{"compound": "Ga3AsSb2", "space_group": "No. 164", "method": "PBEsol", "E_f [eV/atom]": 0.0}
{"compound": "MgZr2Au3", "space_group": "No. 123", "method": "HSE06", "E_f [eV/atom]": -0.5}
{"compound": "Al2InB2As5", "space_group": "No. 8", "method": "MS0", "E_f [eV/atom]": -0.2}
{"compound": "Nb3WB4", "space_group": "No. 8", "method": "optB88-vdW", "remark": "doubtful: it includes the strain energy of another functional's geometry", "E_f [eV/atom]": -0.7}
{"compound": "TaVNbRu", "space_group": "No. 74", "method": "r²SCAN+SOC", "E_f [eV/atom]": -0.2}
{"compound": "Mg4TaO5", "space_group": "I4/m", "method": "WC", "remark": "doubtful: it includes the strain energy of another functional's geometry", "E_f [eV/atom]": -2.2}
{"compound": "MgHgS2", "space_group": "I-42d", "method": "PBEsol", "E_f [eV/atom]": -0.8}
{"compound": "Ga2AlAsP4", "space_group": "No. 38", "method": "MS1", "E_f [eV/atom]": -0.2}
{"compound": "ZrRuN", "space_group": "No. 129", "method": "optB88-vdW", "E_f [eV/atom]": -1.2}
{"compound": "zirconium monogermanide", "space_group": "No. 194", "method": "RPA@r²SCAN", "E_f [eV/atom]": -0.6}
{"compound": "SrBaBr2", "space_group": "No. 166", "method": "PBEsol", "E_f [eV/atom]": -1.6}
{"compound": "Cu6Ga2N", "space_group": "No. 225", "method": "HSE06", "E_f [eV/atom]": 0.2}
{"compound": "RbFeO3", "space_group": "No. 166", "method": "HSE06", "E_f [eV/atom]": -0.8}
{"compound": "CaPdPtGe2", "space_group": "No. 119", "method": "PBEsol", "E_f [eV/atom]": -0.8}
{"compound": "Mg5CdO6", "space_group": "No. 164", "method": "PBEsol", "E_f [eV/atom]": -2.5}
{"compound": "LaYFe2Ge2Si4", "space_group": "No. 38", "method": "GAM", "E_f [eV/atom]": -0.4}
{"compound": "ScNb2Mn3", "space_group": "P4/mmm", "method": "LDA", "remark": "doubtful: it includes the strain energy of another functional's geometry", "E_f [eV/atom]": 0.3}
{"compound": "LiIrGa2", "space_group": "Fm-3m", "method": "r2SCAN", "E_f [eV/atom]": -0.5}
{"compound": "Li2TlAsBr6", "space_group": "No. 148", "method": "LDA", "E_f [eV/atom]": -1.2}
{"compound": "InGa5P6", "space_group": "No. 156", "method": "BLYP+D3", "remark": "doubtful: it includes the strain energy of another functional's geometry", "E_f [eV/atom]": -0.4}
{"compound": "TiTaWPt", "space_group": "No. 99", "method": "AM05", "E_f [eV/atom]": -0.4}
{"compound": "Sc2GaN3", "space_group": "No. 71", "method": "r2SCAN", "E_f [eV/atom]": -1.5}
{"compound": "V3Nb3Ir2", "space_group": "R32", "method": "MACE-MPA-0 (machine-learned potential)", "E_f [eV/atom]": -0.4}
{"compound": "WMoRu4Ir2", "space_group": "No. 38", "method": "r2SCAN", "E_f [eV/atom]": -0.2}
{"compound": "nickel ditelluride", "space_group": "No. 205", "method": "OFR2", "remark": "doubtful: it includes the strain energy of another functional's geometry", "E_f [eV/atom]": -0.2, "experimental value": "NiTe2 (P-3m1): formation enthalpy = -21 kcal/mol (298 K)"}
{"compound": "carbon dioxide", "space_group": "No. 5", "method": "LDA", "remark": "doubtful: it includes the strain energy of another functional's geometry", "E_f [eV/atom]": -1.2}
{"compound": "TiRh", "space_group": "No. 65", "method": "SOGGA", "E_f [eV/atom]": -0.7, "experimental value": "TiRh (phase not stated): formation enthalpy = -143 kJ/mol (calorimetry at 1400 K, high-temperature mixing calorimetry)"}
{"compound": "MgZn5S2Se2Te2", "space_group": "No. 1", "method": "PBEsol", "E_f [eV/atom]": -0.7}
{"compound": "MgB2Se4", "space_group": "No. 87", "method": "PBEsol", "E_f [eV/atom]": -0.4}
{"compound": "MoNb2Al9", "space_group": "No. 69", "method": "r²SCAN+SOC", "E_f [eV/atom]": -0.4}
{"compound": "ZnPb4S2Te3", "space_group": "No. 160", "method": "SCAN+rVV10", "remark": "doubtful: it includes the strain energy of another functional's geometry", "E_f [eV/atom]": -0.3}
{"compound": "CdSnTeO6", "space_group": "No. 149", "method": "PBEsol", "E_f [eV/atom]": -1.3}